Simulation summary

* a-InGaZnO4 at a low density of 5.53 g/cm³, Ga atom (neighbours O at 1.82, 1.83 and 1.87 Å; H at 1.64 Å; nearest metal Ga at 3.11 Å; 1.64 Å from the defect) at an O vacancy holding two H (charge 0; as two H on metals; the missing O was bonded to 3 In and 1 Ga; nearest metals Ga at 1.9 Å, In at 2.3 Å, In at 2.4 Å, In at 2.8 Å and In at 3.6 Å): DFT (r2SCAN) (remark: not checked against measurements; a learned potential made the glass; includes a lasting rearrangement of the glass; with the core hole its sign may differ) initial-state gallium 1s core-electron binding energy minus its mean value in the film without defects 0.07 eV, initial-state Ga 1s core-level binding energy shift relative to the same atom in the defect-free structure 0.32 eV